First-principles data

compound	symmetry	functional	bulk modulus [GPa]
ordered CdSnS1.5Se0.5	R3m	PBEsol	69